DFT results

Calculations on VCr2Te4(100) (space group #12) (outermost layer Te, subsurface Cr and, on the other side, outermost layer Te, subsurface V) with DFT-r2SCAN yield an average surface energy of 0.68 J/m^2 and a mean direction-averaged surface stress (tensile positive) of 0.2 N/m.

With r²SCAN+rVV10, we obtain for the (211) surface of Pa3Sb4 (space group I-43d) (ending in half a plane of Sb over Sb and Pa) an average surface energy of 1.21 J/m^2 and a mean direction-averaged surface stress (tensile positive) of 1.0 N/m.

Calculations on GaBiSr2O6(001) (space group #87) (outermost layer Sr2O2, subsurface BiGaO4 and, on the other side, outermost layer BiGaO4, subsurface Sr2O2) with DFT-r2SCAN yield an average surface energy of 1.15 J/m^2, an E − E_VBM of occupied surface states of 0.18 eV, an unoccupied surface-state depth (Ec − Ess) of 0.25 eV and a mean direction-averaged surface stress (tensile positive) of 1.6 N/m.

Calculations on In3Ca8(001) (space group #2) (outermost layer half a plane of Ca, subsurface Ca and, on the other side, outermost layer half a plane of Ca, subsurface 3 Ca) with DFT-r2SCAN yield an average surface energy of 0.62 J/m^2 and a mean direction-averaged surface stress (tensile positive) of 0.7 N/m.

With r²SCAN+rVV10, we obtain for ordered Mg0.75Zn0.25Te(110) (space group #215) (outermost layer MgZnTe2, subsurface Mg2Te2 and, on the other side, outermost layer Mg2Te2, subsurface MgZnTe2) an average surface energy of 0.45 J/m^2 and a mean direction-averaged surface stress (tensile positive) of 0.2 N/m.

Calculations on Sn2Ni2La(101) (space group #139) (outermost layer La, subsurface Ni and, on the other side, outermost layer Ni, subsurface Sn) with DFT-r2SCAN yield an average surface energy of 1.15 J/m^2 and a mean direction-averaged surface stress (tensile positive) of 0.3 N/m.

With r²SCAN+U, we obtain for the (100) surface of MoSi2O6 (space group C2/c) (ending in 2 O over Si and, on the other side, ending in O over Mo) an average surface energy of 0.73 J/m^2, an E − E_VBM of occupied surface states of 0.14 eV and a mean direction-averaged surface stress (tensile positive) of 3.0 N/m.

With r²SCAN+rVV10, we obtain for the (110) surface of MgCdSn2P4 (space group I-4) (ending in MgSnP2 over CdSnP2 and, on the other side, ending in CdSnP2 over MgSnP2) an average surface energy of 0.87 J/m^2, an unoccupied surface-state depth (Ec − Ess) of 0.24 eV and a mean direction-averaged surface stress (tensile positive) of 0.5 N/m.